Calculations on rhombohedral As1 S1 Y2 in R-3m (wavelength: 633, thickness: 10) with DFT-r2SCAN yield a lowest of the three principal plasma energies of 4.87 eV, a ratio of the second-largest to the largest principal plasma energy of 0.93, an energy width ΔE of the transparent range above the lowest plasmon resonance of 0.26 eV, a power reflection coefficient at 633 nm of 8 %, a quasi-static Q_LSPR (−ε1/ε2) at 633 nm of 0.00 and a lightness in CIE L*a*b* colour space of 47.
Calculations on monoclinic Co1 Fe3 O16 P4 in Pm with r²SCAN+U yield a calculated direct gap Eg^dir of 1.51 eV.
Calculations on AgZn(SeO4)2 in C2/m with r²SCAN, with HSE06's ε∞ yield a static dielectric constant ε0 of 9.0.
With DFT-HSE06, we obtain for monoclinic As1 Ge1 P1 Zn1 in Cc a calculated band gap of 1.61 eV.
Calculations on trigonal gadolinium titanium tantalate (GdTiTaO6) in P312 with DFT-HSE06 yield an optical dielectric constant of 4.30, a frequency of the lowest Γ-point optical mode of 6 1/cm, a maximum zone-center phonon frequency with LO-TO splitting of 771 1/cm, a mean polar phonon frequency of 59 1/cm and a largest principal refractive index of 2.14.
With DFT-r2SCAN, we obtain for orthorhombic gadolinium orthogallate (GdGaO3) in Pnma a V/N of 11.3 Å3/atom.
With DFT-r2SCAN, we obtain for orthorhombic Hf1 N4 Ti2 in Pnma a net spin moment of 0.00 Bohr magnetons per atom.
With r²SCAN+U, we obtain for mariinskite (beryllium chromite) a V/N of 9.1 Å3/atom.
Calculations on Ti3SnN in Cmcm (spin-orbit: if heavy) with Eliashberg theory (on r²SCAN's linear response, with PBEsol's spin-orbit correction) yield a r2SCAN superconducting coherence length in the clean limit, including any spin-orbit correction of 1207 nm and an electron–phonon coupling constant times mean square phonon energy (r2SCAN, including any spin–orbit correction) of 335 meV².
Calculations on orthorhombic B1 O6 Sc3 in Pnma with G0W0 with the Bethe-Salpeter equation (from r²SCAN) yield a lowest G₀W₀-BSE excitation energy at Q = 0 of 6.17 eV and a calculated Eb of the optical-gap exciton of 1.07 eV.
With DFT-r2SCAN, we obtain for the (01-12) surface of CdSnF6 in R-3 an ionisation energy of 10.14 eV.
With r²SCAN+rVV10, we obtain for monoclinic S7 Tm5 in C2/m a 633 nm reflectivity contrast between light polarizations of 7 points, an imaginary part of the interband dielectric function averaged over 800–2500 nm of 3.3, a mean absorption cross section per unit volume of a small sphere in water at wavelengths from 700 to 1350 nm of 11.2 μm² per μm³ and a mean absorption cross section per unit volume of a small sphere in water at wavelengths from 400 to 700 nm of 3.0 μm² per μm³.
With r²SCAN+rVV10, we obtain for orthorhombic Cd4 S1 Se3 in Pmn2_1 a BTE-calculated LTC along the a axis at 300 K using r2SCAN of 4.41 W/(m·K), a b-axis lattice thermal conductivity at 300 K from the Boltzmann transport equation with r2SCAN of 4.63 W/(m·K), a lattice thermal conductivity along the c axis at 300 K (BTE, r2SCAN) of 4.96 W/(m·K), a phonon mean free path at which the normalized cumulative κL reaches 0.5 (BTE with r2SCAN, T = 300 K) of 152.2 nm, a κL (avg., isotopically pure, 300 K, r2SCAN-BTE) of 4.74 W/(m·K) and a fractional four-phonon contribution to the inverse lifetime of heat-carrying phonons at 300 K from Boltzmann transport theory at the r2SCAN level of 40.0 %.
With DFT-r2SCAN, we obtain for tetragonal Hf1 Si1 V1 in P4/nmm a mass density of 8.98 g cm⁻³, a formation energy with respect to competing phases of -87 meV per atom and a D(EF) of 0.39 per eV per atom.
Calculations on trigonal Fe1 S14 Si2 Y6 in P3 with DFT-r2SCAN yield a phonon mean free path at which the normalized cumulative κL reaches 0.5 (BTE with r2SCAN, T = 300 K) of 15.4 nm and a fractional four-phonon contribution to the inverse lifetime of heat-carrying phonons at 300 K from Boltzmann transport theory at the r2SCAN level of 9.0 %.
Calculations on tetragonal Al1 K1 Te2 in I4/mcm with r²SCAN+rVV10 yield a bulk elastic modulus of 24 GPa.
Calculations on TlTaTeO6 in P312 with Boltzmann equation in the hybrid HSE06 yield a relative weight of the Wigner coherence term in κ_lat at 300 K (BTE with the HSE06 hybrid functional) of 5.78 %, a lattice thermal conductivity anisotropy ratio κ_max/κ_min at 300 K (BTE, HSE06) of 9.37, a smallest eigenvalue of κ_lat (HSE06, phonon BTE, T = 300 K) of 0.38 W/(m·K), a mean relative phonon linewidth at 300 K (HSE06) of 3.1 % and a κl,avg (HSE06, T = 300 K) of 2.49 W/(m·K).
With DFT-r2SCAN, we obtain for rhombohedral Bi2 Ti3 in R-3m a V/N of 21.6 Å3/atom.
With DFT-HSE06, we obtain for orthorhombic O5 Sr1 V2 in Pmmn (temperature: 300) (remark: without scattering by spins) a lattice thermal conductivity along the most conductive direction at 300 K from the Boltzmann transport equation with HSE06 of 8.63 W/(m·K), an isotopically pure mean κL at 300 K (HSE06, BTE) of 6.41 W/(m·K), an a-axis lattice thermal conductivity at 300 K (BTE, HSE06) of 8.63 W/(m·K), a lattice contribution to the thermal conductivity along b at 300 K (Boltzmann transport, HSE06 hybrid functional) of 6.46 W/(m·K) and a κL,c (300 K, BTE, HSE06) of 4.08 W/(m·K).
With r²SCAN+rVV10, we obtain for rhombohedral indium sulfide (In2S3) in R-3c a r2SCAN Boltzmann-transport lattice thermal conductivity κl along the best-conducting direction at 300 K of 4.73 W/(m·K).
Calculations on Ga2AlN3 in Cmc21 with HSE06 with spin-orbit coupling yield a direct–fundamental bandgap difference ΔEg in HSE06 with SOC of 0.00 eV, an overall proportion of VBM spin polarization along one axis from HSE06 of 65 %, a valley splitting energy at the top of the valence band with the HSE06 hybrid functional of 0.000 meV, a Rashba character of the spin texture around the conduction band minimum in HSE06 of 0.00 % and a HSE06 Rashba fraction of the VBM spin texture of 96 %.
With DFT-r2SCAN, we obtain for cubic Ga1 Li2 Pd1 in F-43m a net spin moment of 0.00 Bohr magnetons per atom.
With DFT-r2SCAN, we obtain for trigonal N1 Ti6 in P-31m a net spin moment of 0.00 Bohr magnetons per atom.
With r²SCAN+U, we obtain for PbCuF6 in P-1 a net spin moment of 0.00 Bohr magnetons per atom.